DFT results

DFT (PBEsol) run on ZrMnPt2(100) surface in I-4m2, #119, thickness t = 3.9 Å finished: net magnetic moment = 1.14 μB/atom
PET-OMat-S (machine-learned potential) run on Ni2Nb4S8Te3Se in P1, #1 (remark: doubtful: it includes the strain energy of another functional's geometry) finished: formation energy = -0.69 eV/atom